DFT results

According to PBEsol on HSE06 geometries, a calcium dopant on an aluminum site next to a hafnium dopant on an aluminum site in wurtzite AlN (charge -1, spin 1/2, about C1 symmetry, nucleus: Al with 4 N at 1.84 to 1.93 Å, 3.07 Å from the atom with the most spin) (remark: the isotropic part lacks core polarization) has an isotropic ²⁷Al hyperfine coupling a of 5.19 MHz and an axial ²⁷Al hyperfine coupling b (A∥ = a + 2b) of 5.71 MHz.